{"formula": "tetragonal AlCu2InTe4", "sg": "I-42m, tetragonal", "xc": "optPBE-vdW", "calculated direct gap E_g,dir [eV]": 0.300}
{"formula": "orthorhombic SrO2 (strontium dioxide)", "sg": "Cmcm, orthorhombic", "case": "(1 0 0) face, film thickness 7.7 Å", "xc": "HSE06", "calculated direct gap E_g,dir [eV]": 3.914}
{"formula": "ZrTiO4", "case": "(110) film, about 7 Å thick ({100} on the underlying tetragonal axes), with S for the outermost O", "xc": "HSE06", "calculated direct gap E_g,dir [eV]": 1.969}
{"formula": "(1 0 0)-oriented orthorhombic Pb3S2Se surface", "sg": "Immm, orthorhombic", "case": "film thickness 10.5 Å", "xc": "HSEsol+SOC", "remark": "doubtful: the gap is so narrow that the bands may be crossed or inverted", "calculated direct gap E_g,dir [eV]": 0.047}